DFT results

1. BaSrTi₂N₄ [P4mm], mobile electrons: r²SCAN + spin-orbit coupling (remark: The undoped crystal's own electrons and holes change the coefficient by 10 μV/K or more up to 10¹⁸ per cm³ at 900 K, and the second set's often at heavier doping and lower temperature too. Those values hang on the gap, and on giving electrons and holes the same relaxation time. r2SCAN usually makes a gap too narrow. HSE06 gives these bands a gap of 1.83 eV) thermoelectric power at 900 K and a carrier density of 1e+18 cm⁻³ -522 μV/K, thermoelectric power at 900 K and a carrier density of 1e+19 cm⁻³ -359 μV/K, thermoelectric power at 900 K and a carrier density of 1e+20 cm⁻³ -164 μV/K
2. 1T-hafnium disulphide [P3̄m1], mobile electrons: r²SCAN + spin-orbit coupling (remark: The undoped crystal's own electrons and holes change the coefficient by 10 μV/K or more up to 10¹⁸ per cm³ at 900 K, and the second set's often at heavier doping and lower temperature too. Those values hang on the gap, and on giving electrons and holes the same relaxation time. r2SCAN usually makes a gap too narrow. HSE06 gives these bands a gap of 1.84 eV) thermoelectric power at 600 K and a carrier density of 1e+18 cm⁻³ -707 μV/K, thermoelectric power at 600 K and a carrier density of 1e+19 cm⁻³ -509 μV/K, thermoelectric power at 600 K and a carrier density of 1e+20 cm⁻³ -314 μV/K, thermoelectric power at 600 K and a carrier density of 1e+21 cm⁻³ -140 μV/K
3. Ba₂Ni₇F₁₈ [P1̄], at a temperature of 300 K: r²SCAN+U 3rd-order/2nd-order force ratio in percent for thermal displacements with classical statistics 21, percent 4-phonon contribution to τ⁻¹ of heat-carrying phonons 6, percentage contribution of tunneling to thermal conductivity 15
4. Sr2H3I [P-3m1], holes: HSE06 + spin-orbit coupling thermoelectric power at 600 K and a carrier density of 1e+18 cm⁻³ 530 μV/K, thermoelectric power at 600 K and a carrier density of 1e+19 cm⁻³ 333 μV/K, thermoelectric power at 600 K and a carrier density of 1e+20 cm⁻³ 148 μV/K
5. CdI2-type cobalt dibromide, at a temperature of 300 K: r²SCAN+U+rVV10 phonon frequency at 50% of cumulative κ_lat (grain size 100 nm) 65 cm-1, phonon frequency at 90% of cumulative κ_lat (grain size 100 nm) 119 cm-1
6. Mg₃Mn₂O₈ [Cmce]: r²SCAN+U vibrational Helmholtz energy A_vib at 50 K 75 meV atom⁻¹, vibrational Helmholtz energy A_vib at 100 K 75 meV atom⁻¹, vibrational Helmholtz energy A_vib at 200 K 68 meV atom⁻¹, vibrational Helmholtz energy A_vib at 298 K 55 meV atom⁻¹, vibrational Helmholtz energy A_vib at 600 K -20 meV atom⁻¹, vibrational Helmholtz energy A_vib at 1000 K -173 meV atom⁻¹
7. InAl₂As₃ [Cc], free holes: r²SCAN + spin-orbit coupling thermoelectric power at 900 K and a carrier density of 1e+18 cm⁻³ 673 μV/K, thermoelectric power at 900 K and a carrier density of 1e+19 cm⁻³ 476 μV/K, thermoelectric power at 900 K and a carrier density of 1e+20 cm⁻³ 285 μV/K, thermoelectric power at 900 K and a carrier density of 1e+21 cm⁻³ 125 μV/K
8. GdY₁₅O₂₄ [C2], at a temperature of 300 K: DFT-r2SCAN frequency at which the normalised accumulated lattice thermal conductivity reaches 50% 59 cm-1, frequency at which the normalised accumulated lattice thermal conductivity reaches 90% 126 cm-1
9. BaMg₂Bi₂ [P3̄m1], free holes: HSE06 + spin-orbit coupling thermoelectric power at 300 K and a carrier density of 1e+18 cm⁻³ 342 μV/K, thermoelectric power at 300 K and a carrier density of 1e+19 cm⁻³ 179 μV/K, thermoelectric power at 300 K and a carrier density of 1e+20 cm⁻³ 62 μV/K
10. LuPtIn [P6̄2m]: PBEsol + spin-orbit coupling RMS Fermi speed 0.38 ×10⁶ m/s, ω_log 9.9 meV, λ-weighted rms phonon frequency √⟨ω²⟩ 12 meV, λ⟨ω²⟩ 65 meV², phonon energy ħω where cumulative λ(ω) reaches λ/2 11 meV, maximum phonon energy 24 meV
11. BaLa₂WO₇ [P2₁/c]: DFT-r2SCAN max. phonon frequency 791 cm-1, average phonon frequency ⟨ω⟩ 303 cm-1, Debye temperature from the mean phonon frequency 581 K, largest phonon band gap 79 cm-1, zero-point vibrational energy 56.3 meV atom⁻¹, mass-specific isochoric heat capacity at 298 K 0.314 J/g·K
12. PbAl2O4 [Ama2]: DFT-r2SCAN theoretical lowest direct bandgap 4.48 eV, theoretical fundamental gap including spin–orbit effects 4.23 eV
13. barium yttrium tantalate [I4/m], free holes: r²SCAN + spin-orbit coupling peak thermoelectric power factor per relaxation time at 300 K 35 ×10¹⁰ W/(m K² s), peak thermoelectric power factor per relaxation time at 600 K 58 ×10¹⁰ W/(m K² s), peak thermoelectric power factor per relaxation time at 900 K 68 ×10¹⁰ W/(m K² s)
14. HgGeS [Pmmn]: HSE06 + spin-orbit coupling σcc/τ at zero doping and T = 300 K 25 ×10¹⁸ per Ω m s, σcc/τ at zero doping and T = 600 K 27 ×10¹⁸ per Ω m s, σcc/τ at zero doping and T = 900 K 30 ×10¹⁸ per Ω m s
15. NaCuSe [P4/nmm], mobile electrons: r²SCAN + spin-orbit coupling (remark: The undoped crystal's own electrons and holes change the coefficient by 10 μV/K or more up to 10¹⁸ per cm³ at 900 K, and the second set's often at heavier doping and lower temperature too. Those values hang on the gap, and on giving electrons and holes the same relaxation time. r2SCAN usually makes a gap too narrow. HSE06 gives these bands a gap of 1.16 eV) thermoelectric power at 600 K and a carrier density of 1e+18 cm⁻³ -319 μV/K, thermoelectric power at 600 K and a carrier density of 1e+19 cm⁻³ -149 μV/K, thermoelectric power at 600 K and a carrier density of 1e+20 cm⁻³ -50 μV/K
16. SrNi₂(PO₄)₂ [P1̄]: r²SCAN+U average on-site force constant of Sr 106 N/m, average on-site force constant of Ni 196 N/m, average on-site force constant of P 990 N/m, average on-site force constant of O 336 N/m